Simulation summary

GGA-PBE run on Al on Al(100) at +2% strain, at 146 K and 0.5 ML/s finished: descent barrier = 0.314 eV
VASP (PBE) run on Ag grown on +2%-strained Pd(100) at 290 K and a deposition rate of 0.5 ML/s finished: descent barrier = 0.491 eV, log10 of the islands per cm² = 12.96, seed left bare at 1 ML = 17.8 %, atoms swapped into the seed = 0.0 %
VASP (PBE) run on Cu on Rh(100), at 400 K and 2 ML/s finished: descent barrier = 0.402 eV, log10 of the islands per cm² = 12.75, seed left bare at 1 ML = 7.11 %, atoms swapped into the seed = 0.0 %
VASP (PBE) run on Au grown on −2%-strained Pd(100) at 310 K and a deposition rate of 0.2 ML/s finished: descent barrier = 0.488 eV, log10 of the islands per cm² = 12.80, seed left bare at 1 ML = 7.46 %, atoms swapped into the seed = 0.0 %
VASP (PBE) run on Cu grown on −2%-strained Pd(100) at 485 K and a deposition rate of 10 ML/s finished: descent barrier = 0.490 eV, log10 of the islands per cm² = 12.57, seed left bare at 1 ML = 1.05 %, atoms swapped into the seed = 0.1 %